First-principles data

crystal & symmetry & method & remark & ΔH$_{f}$ [eV per atom] & measured \\
\hline
TiCrRu2Ir4 & P4/mmm & DFT (LDA) & doubtful: it includes the strain energy of another functional's geometry & -0.4 & - \\
CaZnIn5 & P4/mmm & MS1 & doubtful: it includes the strain energy of another functional's geometry & -0.2 & - \\
MgZn$_{4}$ & I4/m & hybrid DFT (HSE06) & doubtful: it includes the strain energy of another functional's geometry & 0.0 & - \\
Ga$_{2}$Al$_{5}$As$_{5}$Sb$_{2}$ & R3m & DFT (r2SCAN) & - & -0.5 & - \\
Zn$_{4}$CdS$_{2}$Te$_{3}$ & Cm & DFT-PBEsol & - & -0.5 & - \\
Ni$_{3}$AuIn$_{4}$ & Im-3m & r2SCAN-L & - & 0.0 & - \\
SrCuSi & I4$_{1}$md & MS0 & - & -0.2 & - \\
ZrNbAlGa3 & R3m & DFT-PBEsol & - & -0.4 & - \\
Ag$_{2}$Au$_{4}$In & Cm & optB86b-vdW & doubtful: it includes the strain energy of another functional's geometry & -0.1 & - \\
Tl$_{4}$Au$_{4}$Se$_{2}$TeS & Imm2 & DFT-PBEsol & - & -0.1 & - \\
MnIrCo$_{4}$ & F-43m & TM & doubtful: it includes the strain energy of another functional's geometry & 0.0 & - \\
half-Heusler MgPtSb & - & DFT (LDA) & - & -0.6 & - \\
BeZn4S4Se & R3m & MACE-MPA-0 (machine-learned potential) & - & -0.8 & - \\
Ca2HfZrSbP3 & Pm & hybrid DFT (HSE06) & - & -1.2 & - \\
TiCoAl$_{2}$ & P4/mmm & PET-OMat-S (machine-learned potential) & - & -0.5 & - \\
Rb3Cu2I5 & Immm & MACE-MPA-0 (machine-learned potential) & - & -1.0 & - \\
Mo$_{3}$SiGe$_{5}$ & C2 & MACE-MPA-0 (machine-learned potential) & - & -0.2 & - \\
Mg$_{4}$ScAg$_{3}$ & Im-3m & DFT-PBEsol & - & -0.1 & - \\
Bi4Te4SeS & P2/m & DFT (LDA) & - & -0.3 & - \\
TiPd2In & Fm-3m & hybrid DFT (HSE06) & doubtful: it includes the strain energy of another functional's geometry & -0.7 & - \\
Ga$_{5}$Al$_{2}$PAs$_{6}$ & R3m & TM & doubtful: it includes the strain energy of another functional's geometry & -0.3 & - \\
Ta$_{2}$VRh & P4/mmm & optPBE-vdW & - & -0.3 & - \\
wurtzite GaAs & P63mc & hybrid DFT (HSE06) & doubtful: it includes the strain energy of another functional's geometry & -0.5 & GaAs (F-43m): formation enthalpy = -17 kcal/mol (298 K) \\
α-NaFeO2-type SrHfN$_{2}$ & - & DFT (LDA) & - & -1.8 & - \\
SrNi$_{3}$Si$_{2}$ & P6/mmm & hybrid DFT (HSE06) & doubtful: it includes the strain energy of another functional's geometry & -0.5 & - \\
Au$_{2}$ZnSiS$_{2}$Te$_{2}$ & C2 & PET-OMat-S (machine-learned potential) & - & -0.2 & - \\
calcium silicofluoride & Fm$\bar{3}$m & r2SCAN+rVV10+SOC & - & -3.8 & CaSiF6 (tetragonal): formation enthalpy = -2824 kJ/mol (298.15 K) \\
Na$_{2}$CdSnSeS$_{3}$ & P1 & DFT (r2SCAN) & - & -0.9 & - \\
YZn$_{3}$As$_{3}$ & P6$_{3}$/mmc & DFT-PBEsol & - & -0.5 & - \\
BaPdBi$_{2}$ & Cmcm & PET-MAD-S 1.6 (machine-learned potential) & - & -0.8 & - \\
W$_{2}$Ru$_{3}$Cu$_{3}$ & Amm2 & hybrid DFT (HSE06) & - & 0.2 & - \\
BaLaSi$_{2}$ & Cmcm & DFT (r2SCAN) & - & -0.7 & - \\